{"formula": "H2O adsorbed on fluorinated rutile TiO2(110), with 5.2 terminal F and 5.2 bridging F per nm²", "case": "coverage 0.87 per nm², intact", "xc": "r²SCAN+rVV10", "remark": "not checked against measurements; depends on the slab's thickness; the surface is metastable, as it has a lower form", "E_slab+ads − E_slab − E_ads,free [eV]": -0.57}
{"formula": "SiH₃N(C(CH₃)(NCH₃))(CH₃) at the Ni/Si-terminated NiSi(111) surface", "xc": "rev-vdW-DF2", "remark": "this method missed its lab check; some starts fell apart, so it may be short-lived", "chemisorption or physisorption energy (negative if bound) [eV]": -2.37, "formation energy w.r.t. CH₄(g) + NH₃(g) + SiH₄(g) + H₂(g) [eV]": 1.90}
{"formula": "Si(OEt)4 adsorbed on bare Si0.5Ge0.5(100), with buckled dimers (p(2×2))", "case": "0.82 intact molecules per nm²", "xc": "ωB97M-V//r²SCAN+rVV10", "remark": "the same calculation in r2SCAN+rVV10 missed its lab check; one random arrangement of the alloy", "E_slab+ads − E_slab − E_ads,free [eV]": -1.93}
{"formula": "SiH(CH3)3 adsorbed on Mo(110)", "xc": "rev-vdW-DF2", "remark": "this method missed its lab check; some starts fell apart, so it may be short-lived", "chemisorption or physisorption energy (negative if bound) [eV]": -0.42, "ΔE_form with CH₄, SiH₄ and H₂ gases as the energy reference [eV]": 0.26}
{"formula": "Zr(NEtMe)4 adsorbed on TiN(111), with a full layer of NH in the places of the next N", "case": "coverage 0.68 per nm², intact", "xc": "rev-vdW-DF2", "remark": "not checked against measurements; an idealized termination", "E_slab+ads − E_slab − E_ads,free [eV]": -0.82}
{"formula": "HCOOH adsorbed on hydroxylated wurtzite ZnO(10-10), with 3.0 terminal OH, 3.0 bridging OH and 3.0 H2O per nm²", "case": "coverage 0.75 per nm², intact", "xc": "RPBE-D3//r²SCAN+rVV10", "remark": "not checked against measurements; at best metastable, as a reacted form is lower in r2SCAN+rVV10", "E_slab+ads − E_slab − E_ads,free [eV]": -0.66}
{"formula": "RuCp2 adsorbed on bare bixbyite In2O3(111)", "case": "0.56 intact molecules per nm²", "xc": "RPBE-D3//r²SCAN+rVV10", "remark": "not checked against measurements", "E_slab+ads − E_slab − E_ads,free [eV]": -0.87}
{"formula": "B₂H₆ adsorbed on hydroxylated rutile SnO₂(110), with 4.7 terminal OH and 4.7 bridging OH per nm²", "case": "0.78 intact molecules per nm²", "xc": "r²SCAN+rVV10", "remark": "not checked against measurements; depends on the slab's thickness", "E_slab+ads − E_slab − E_ads,free [eV]": -0.30}
{"formula": "H₂O on a Si(100)-(2×1) slab whose dimers each hold one OH and one H, with all OH on the same side of the row", "case": "0.85 intact molecules per nm²", "xc": "rev-vdW-DF2//r²SCAN+rVV10", "remark": "not checked against measurements", "E_slab+ads − E_slab − E_ads,free [eV]": -0.66}
{"formula": "atomic H adsorbed on AlN(10-10), with one F on each top Al and one H on each top N", "case": "θ = 1.08 nm⁻²", "xc": "ωB97M-V//r²SCAN+rVV10", "remark": "not checked against measurements", "E_slab+ads − E_slab − E_ads,free [eV]": 0.01, "energy of adsorption from half an isolated H₂ molecule [eV]": 2.37}
{"formula": "HI* on Si-terminated Mo₅Si₃(110)", "xc": "RPBE//rev-vdW-DF2", "remark": "the same calculation in rev-vdW-DF2 missed its lab check; some starts fell apart, so it may be short-lived", "chemisorption or physisorption energy (negative if bound) [eV]": 0.12}
{"formula": "CH₃NH₂ bound to the Si-terminated (210) face of TiSi (unit cell with b < c < a)", "xc": "RPBE//rev-vdW-DF2", "remark": "the same calculation in rev-vdW-DF2 missed its lab check", "chemisorption or physisorption energy (negative if bound) [eV]": -0.79, "ΔE_form with CH₄, NH₃ and H₂ gases as the energy reference [eV]": 0.37}
{"formula": "C₂H₂ on unpassivated, bare Co(0001)", "case": "1.19 intact molecules per nm²", "xc": "vdW-DF2", "remark": "the same calculation in r2SCAN+rVV10 missed its lab check", "E_slab+ads − E_slab − E_ads,free [eV]": -1.56}
{"formula": "SiH2Cl2 adsorbed on Si-terminated CoSi2(111) precovered with 6.3 CH2CHCH2 per nm²", "case": "1.12 nm² cell", "xc": "r²SCAN+rVV10//rev-vdW-DF2", "remark": "the same calculation in rev-vdW-DF2 missed its lab check on clean surfaces; the surface itself rearranges; the search may have missed a lower arrangement of the layer", "chemisorption or physisorption energy (negative if bound) [eV]": -0.43, "change in adsorption energy relative to the clean surface (positive = weaker binding) [eV]": -0.07}
{"formula": "(CH3)2NNH2 adsorbed on Ru(0001) precovered with 1.3 dmbd per nm²", "case": "1.59 nm² cell, dmbd: 2,3-dimethylbutadiene", "xc": "RPBE//rev-vdW-DF2", "remark": "the same calculation in rev-vdW-DF2 missed its lab check on clean surfaces", "chemisorption or physisorption energy (negative if bound) [eV]": -0.13}
{"formula": "H₂O(ads) on (Al,Ni)-terminated NiAl(110) with O preadsorbed at 10.7 nm⁻²", "case": "0.94 nm² surface supercell", "xc": "rev-vdW-DF2", "remark": "this method missed its lab check on clean surfaces; the surface itself rearranges", "chemisorption or physisorption energy (negative if bound) [eV]": -1.18, "change in adsorption energy relative to the clean surface (positive = weaker binding) [eV]": -0.63}
{"formula": "Hf(OMe)4 adsorbed on β-Si3N4(0001) with 6.0 NH2 and 6.0 NH per nm²", "case": "0.67 intact molecules per nm²", "xc": "rev-vdW-DF2//r²SCAN+rVV10", "remark": "not checked against measurements; counts from the monomer, though the vapour can be largely dimers", "E_slab+ads − E_slab − E_ads,free [eV]": -1.01}
{"formula": "pyridine adsorbed on bare bixbyite Y2O3(111)", "case": "0.52 intact molecules per nm²", "xc": "ωB97M-V//r²SCAN+rVV10", "E_slab+ads − E_slab − E_ads,free [eV]": -1.49}
{"formula": "SiHBr₃ adsorbate on the Si termination of hexagonal MoSi₂(101̄1)", "xc": "RPBE//rev-vdW-DF2", "remark": "the same calculation in rev-vdW-DF2 missed its lab check", "chemisorption or physisorption energy (negative if bound) [eV]": 0.26, "ΔE_form with HBr, SiH₄ and H₂ gases as the energy reference [eV]": -1.79}
{"formula": "RuO₄ on the chlorinated monoclinic HfO₂ (1̄11) surface (Cl: 2.3 terminal, 6.9 bridging per nm²)", "case": "0.76 intact molecules per nm²", "xc": "rev-vdW-DF2//r²SCAN+rVV10", "remark": "not checked against measurements", "E_slab+ads − E_slab − E_ads,free [eV]": -0.28}
{"formula": "atomic O adsorbed on amorphous SiO2 with 2.1 OSiMe3 and 2.1 OH per nm²", "case": "θ = 0.69 nm⁻²", "xc": "RPBE-D3//r²SCAN+rVV10", "remark": "not checked against measurements; distant slab atoms move, so it may depend on the cell's size; one small patch, and a learned potential made the glass; the surface is metastable, as it has a lower form; at best metastable, as a reacted form is lower in r2SCAN+rVV10; a bond of the surface opens", "E_slab+ads − E_slab − E_ads,free [eV]": -1.84, "energy of adsorption from half an isolated O₂ molecule [eV]": 1.06}
{"formula": "iPrOH adsorbed on 4H-SiC(0001), with one H on each top Si atom", "case": "1.02 intact molecules per nm²", "xc": "rev-vdW-DF2//r²SCAN+rVV10", "remark": "not checked against measurements", "E_slab+ads − E_slab − E_ads,free [eV]": -0.24}
{"formula": "SiF₃CH₃ adsorption on Ni-terminated δ-Ni₂Si(100), axes ordered b < a < c", "xc": "rev-vdW-DF2", "remark": "this method missed its lab check", "chemisorption or physisorption energy (negative if bound) [eV]": -0.42, "formation energy w.r.t. CH₄(g) + SiH₄(g) + HF(g) + H₂(g) [eV]": -4.29}
{"formula": "CH2CHCCH adsorbed on Rh(211)", "xc": "RPBE//rev-vdW-DF2", "remark": "the same calculation in rev-vdW-DF2 missed its lab check", "chemisorption or physisorption energy (negative if bound) [eV]": -2.46, "formation energy (reference species: CH₄(g), H₂(g)) [eV]": 4.66}
{"formula": "CH₃CH(CH₃)CH(CH₃)CH₃* on Al-terminated RuAl(100)", "xc": "RPBE//rev-vdW-DF2", "remark": "the same calculation in rev-vdW-DF2 missed its lab check", "chemisorption or physisorption energy (negative if bound) [eV]": 0.19, "formation energy (reference species: CH₄(g), H₂(g)) [eV]": 4.26}
{"formula": "SiFI₃ adsorbed at the Ru/Si-terminated (110) face of CsCl-type RuSi", "xc": "rev-vdW-DF2", "remark": "this method missed its lab check; some starts fell apart, so it may be short-lived", "chemisorption or physisorption energy (negative if bound) [eV]": -1.13, "formation energy w.r.t. HF(g) + SiH₄(g) + HI(g) + H₂(g) [eV]": -4.29}
{"formula": "InCl₃ on freestanding 1L-MoS₂", "case": "0.72 intact molecules per nm²", "xc": "r²SCAN+rVV10", "remark": "not checked against measurements; counts from the monomer, though the vapour can be largely dimers", "E_slab+ads − E_slab − E_ads,free [eV]": -0.79}
{"formula": "adsorption of Pt(acac)2 on hydroxylated α-Al₂O₃(0001) carrying 15.3 bridging OH per nm²", "case": "0.73 intact molecules per nm²", "xc": "rev-vdW-DF2//r²SCAN+rVV10", "remark": "not checked against measurements", "E_slab+ads − E_slab − E_ads,free [eV]": -1.40}
{"formula": "chd adsorbed on Si-terminated tetragonal WSi2(112)", "case": "chd: 1,3-cyclohexadiene", "xc": "rev-vdW-DF2", "remark": "this method missed its lab check", "chemisorption or physisorption energy (negative if bound) [eV]": -2.13, "formation energy (reference species: CH₄(g), H₂(g)) [eV]": 4.42}
{"formula": "HF adsorbed on fluorinated MgO(111), with 13.1 bridging F per nm²", "case": "1.09 intact molecules per nm²", "xc": "rev-vdW-DF2//r²SCAN+rVV10", "remark": "not checked against measurements", "E_slab+ads − E_slab − E_ads,free [eV]": -0.12}
{"formula": "WF6 adsorbed on bare θ-TaN(0001), ending in Ta", "case": "coverage 1.12 per nm², intact", "xc": "rev-vdW-DF2", "remark": "the same calculation in r2SCAN+rVV10 missed its lab check; the surface is metastable, as it has a lower form; at best metastable, as a reacted form is lower in r2SCAN+rVV10", "E_slab+ads − E_slab − E_ads,free [eV]": -2.49}
{"formula": "Mo(CO)₆ on the hydroxylated (0001) surface of hexagonal La₂O₃ carrying 10.0 OH groups per nm²", "case": "0.83 intact molecules per nm²", "xc": "RPBE-D3//r²SCAN+rVV10", "remark": "not checked against measurements; one of several forms of this termination; the surface is metastable, as it has a lower form; a bond of the surface opens", "E_slab+ads − E_slab − E_ads,free [eV]": -1.04}